{"compound": "slab model of the monoclinic Hf0.5Zr0.5O2 (111) surface (P21/c, free-standing, 3 cation layers)", "system": "Hf and Zr on alternate atomic planes, top and bottom surfaces each with 4 × (2 F in place of one O) per 49 Å² cell", "method": "HSE06 on r2SCAN+rVV10 geometries", "remark": "not checked against measurements; the k-mesh can miss a band edge", "EA (bulk band edge, mean of both faces) [eV]": 5.46}
{"compound": "free-standing (010) slab of polar orthorhombic (Pca21) HfO2 with 6 cation layers", "system": "without surface passivation, polar axis along [001]", "method": "HSE06 on r2SCAN+rVV10 geometries", "remark": "not checked against measurements; the k-mesh can miss a band edge", "EA (bulk band edge, mean of both faces) [eV]": 2.42}
{"compound": "a free-standing (101) film of 5 cation layers cut from tetragonal (P42/nmc) ZrO2", "system": "indexed on a 3.6 × 3.6 × 5.2 Å cell, with 4 × (O replaced by NH) on each face per 45 Å² cell", "method": "one-shot HSE06 on r2SCAN+rVV10 orbitals and geometries", "remark": "not checked against measurements; sensitive to the arrangement of H; the k-mesh can miss a band edge", "EA (bulk band edge, mean of both faces) [eV]": 0.90}
{"compound": "free-standing θ-Al2O3(001) slab (C2/m) with 3 cation layers", "system": "orientation given in the axes of a 11.8 × 2.9 × 5.6 Å cell, both faces clean", "method": "r2SCAN+rVV10", "remark": "not checked against measurements; the k-mesh can miss a band edge", "electron affinity from the bulk band edge for the surface with the higher vacuum level [eV]": 2.80, "χ (bulk CBM, lower-E_vac side) [eV]": 2.16}
{"compound": "suspended 4-cation-layer-thick TiO2 membrane cut parallel to the (101) plane of anatase (I41/amd)", "system": "(2×1) surface cell of 39 Å², 4 HF adsorbed per side", "method": "one-shot HSE06 on r2SCAN+rVV10 orbitals and geometries", "remark": "not checked against measurements; some molecules are loosely bound and turn easily; sensitive to the arrangement of H; one-shot gaps come out too wide in this compound; the k-mesh can miss a band edge", "EA (higher-vacuum-level surface) [eV]": 5.22, "electron affinity χ at the face with the lower vacuum level [eV]": 4.76, "calculated bandgap (counting any surface states) [eV]": 4.3}
{"compound": "(10-10)-cut slab of B4 (wurtzite, P63mc) AlN with 6 cationic layers and vacuum on both sides", "system": "(2×1) surface cell of 31 Å², 4 H2O adsorbed per side", "method": "one-shot HSE06 on r2SCAN+rVV10 orbitals and geometries", "remark": "not checked against measurements; sensitive to the arrangement of H; the k-mesh can miss a band edge", "EA (bulk band edge, mean of both faces) [eV]": 2.00}
{"compound": "unsupported (101) slab of rutile GeO2 (space group P42/mnm) containing 6 cation layers", "system": "εxx = εyy = +2%, clean slab", "method": "one-shot HSE06 on r2SCAN+rVV10 orbitals and geometries", "remark": "not checked against measurements; the k-mesh can miss a band edge", "EA (bulk band edge, mean of both faces) [eV]": 6.11}
{"compound": "(0001)-cut slab of B4 (wurtzite, P63mc) ZnO with 6 cationic layers and vacuum on both sides", "system": "2×2 slab, F⁻ on the positive side and H⁺ on the negative side, each at a coverage of 2 per 36 Å²", "method": "one-shot HSE06 on r2SCAN+rVV10 orbitals and geometries", "remark": "not checked against measurements; sensitive to the arrangement of H; the k-mesh can miss a band edge", "χ (bulk CBM, P⁺ surface) [eV]": 5.41, "electron affinity from the bulk CBM at the negative polar surface [eV]": 3.32}